First-principles data

Crystal	Space group	Case	observed	Theory	Remark	Result
trigonal Mg2CdZnO4	P3m1	ordered P3m1 structure with 10% unlike-atom pairs	-	DFT-PBE	-	E_f -1.91 eV per atom
CaCdZn4O6	Cm	-	-	SevenNet-l3i5 (machine-learned potential)	-	Voigt–Reuss–Hill shear modulus 26.83 GPa; Young's modulus (Voigt–Reuss–Hill average) 74.31 GPa; Poisson's ratio (Hill) 0.385; v_L (polycrystal) 5.334 km/s; speed of sound (shear waves, polycrystal) 2.307 km/s; Debye temperature from elastic constants 321.9 K
orthorhombic Fe3CoPd4Ni4	Pmm2	-	-	MACE-MPA-0 (machine-learned potential)	-	E_f -0.04 eV per atom
trigonal YGaN2	P3m1	+1.2% equibiaxial strain in (0001)	-	DFT (r2SCAN)	doubtful	average electronic part of the relative permittivity 6.676
tetragonal TiSi2N4	I-42d	-	-	DFT-PBE	-	theoretical minimum direct band gap 2.106 eV
monoclinic PdNi3Sn2Si2	Pm	-	-	PET-OMat-S (machine-learned potential)	-	bulk modulus K 118 GPa
GeSi5	P3m1	-	-	DFT-PBE	-	lowest q = 0 optical phonon frequency ν_opt (minus sign if imaginary) 59.94 cm^-1
monoclinic FeNi3B4	Pm	-	-	DFT-PBEsol	-	lattice constant a 3.905 angstrom; lattice constant b 2.965 angstrom; cell parameter along the c axis 5.661 angstrom; theoretical density 7.337 g/cm³; nearest-neighbor distance averaged over all atoms 1.935 angstrom; ∠(a, c) of the conventional cell 108.1 degrees
cubic RhMn	Pm-3m	-	RhMn (tetragonal CuAu (L1_0) type, P4/mmm): ordered moment 2.3 μB (for Mn, 77 K, neutron diffraction)	SCAN	-	density of states within about 0.2 eV of the Fermi energy 0.791 states/eV per atom; spin polarisation near the Fermi level 69.17 %; largest on-site spin moment 3.634 μ_B
tetragonal Sr2TiZrO6	P4/mmm	-	-	hybrid DFT (HSE06)	-	theoretical minimum direct band gap 3.984 eV
monoclinic PdNi3Ge2Si2	Pm	-	-	PET-OMat-S (machine-learned potential)	without LO-TO splitting	highest-frequency Γ mode without LO–TO splitting 354 cm^-1
YScO3	Pnma	-	YScO3 (phase not stated): band gap 5.8 eV (film, co-sputtered on Ge)	BLYP	-	theoretical VBM–CBM gap 4.46 eV
A15 Mo3Pt	-	-	-	DFT-PBE	-	E_f -0.11 eV per atom
rhombohedral Zn2Ga3AlO8	R-3m	+0.75% equibiaxial strain in (0001)	-	DFT-PBEsol	-	strain along the (0001) plane normal -0.492 %
KSrCO3F	P-6m2	+1.5% uniaxial strain along [0001]	-	DFT (LDA)	-	electron effective mass m* 0.58 mₑ
NiAg3	Pmm2	-	-	DFT-PBEsol	doubtful	mean Fermi velocity ⟨v_F⟩ 4.462 10⁵ m/s
monoclinic In2AlGaAs4	Pm	+1% [100] uniaxial strain	-	SevenNet-l3i5 (machine-learned potential)	-	volume 26.7 A^3/atom
MgCdSn2P4	I-4	+3% biaxial strain in the (001) plane	-	PET-OMat-S (machine-learned potential)	-	strain energy E_s 10.02 meV per atom; half-trace of the in-plane stress tensor (compression negative) 1.999 GPa
cubic Li2AgSn	Fm-3m	-	-	WC+SOC	-	density of states within about 0.2 eV of the Fermi energy 0.291 states/eV per atom; mean Fermi velocity ⟨v_F⟩ 10.46 10⁵ m/s
monoclinic Ge2STe	Cm	-2.25% equibiaxial strain in (100)	-	MACE-MPA-0 (machine-learned potential)	-	volume 24.6 A^3/atom
monoclinic SiCO4	P2	-	-	PBEsol+D3(BJ)	-	directionally averaged hole effective mass (harmonic mean) 3.944 mₑ
tetragonal Ba2TaSnO6	P4/mmm	external pressure of 2.5 GPa	-	DFT-PBE	-	density of states within about 0.2 eV of the Fermi energy 0.098 states/eV per atom
trigonal Al3NAs2	P3m1	-	-	DFT (LDA)	-	volume 17.9 A^3/atom
trigonal PbZnSSe	P3m1	-	-	revPBE	-	theoretical VBM–CBM gap 1.03 eV